At the r²SCAN level, PrMg3 (Fm-3m) (remark: 4f moments left out) shows a magnetic moment of 0.00 Bohr magnetons per atom.